compound & system & method & remark & thermodynamic charge-state transition energy (0/-1) from the valence band top of Si$_{0.75}$Ge$_{0.25}$ [eV] \\
\hline
interstitial H near the interface of SiO2 on relaxed Si0.75Ge0.25(001) & 0.2 Å deep in Si$_{0.75}$Ge$_{0.25}$ from interface 1, bonded to 2 Si in the +1 charge state and to 1 Si in the -1 state & HISS & one site in one model; a metastable level in HSE06; its depth differs with its charge; the same calculation in HSE06 missed its lab check & 0.80 \\